DFT results

Crystal & Case & Theory & Remark & Log10 of the reaction probability per collision from the gas (300 °C, if the layer doesn't block it) \\
\hline
reaction Ru(PhEt)(chd)* → Ru(cyclo[CH2CHCHCHCHCH])(PhEt)* + H* on Ru(0001) precovered with 7.5 NH per nm² & 1.59 nm² cell, PhEt: ethylbenzene, chd: 1,3-cyclohexadiene & harmonic transition-state theory on rev-vdW-DF2 & this method missed its lab check on clean surfaces' barriers; any barrier to entering the layer is left out; may be too fast, as any rise to the separated fragments isn't counted & -3.1 \\
reaction SiH2Cl2* → SiH2Cl* + Cl* on Si-terminated CoSi2(111) precovered with 6.3 CH2CHCH2 per nm² & in-plane cell area 1.12 nm² & harmonic transition-state theory on optB88-vdW//rev-vdW-DF2 & the same calculation in rev-vdW-DF2 missed its lab check on clean surfaces' barriers; the layer rearranges into a higher form than its reference, and a lower one may exist; the search may have missed a lower arrangement of the layer; only an estimate, as no saddle converged & -62.0 \\
BH$_{3}$* dissociation to BH$_{2}$* + H* on O/Mo(110) with 8.0 O atoms/nm² & in-plane cell area 1.12 nm² & harmonic transition-state theory on rev-vdW-DF2 & this method missed its lab check on clean surfaces' barriers; any barrier to entering the layer is left out & 0.0 \\
reaction RhCp(CO)2* → Rh(cyclo[CCHCHCHCH])(CO)2* + H* on Rh(111) precovered with 1.3 (Cp) per nm² & in-plane cell area 1.57 nm² & harmonic transition-state theory on r²SCAN+rVV10//rev-vdW-DF2 & the same calculation in rev-vdW-DF2 missed its lab check on clean surfaces' barriers; the barrier may be too high, as the path starts above the reactants' lowest state; the slab's lower magnetic state isn't used; may be too fast, as any rise to the separated fragments isn't counted & 0.0 \\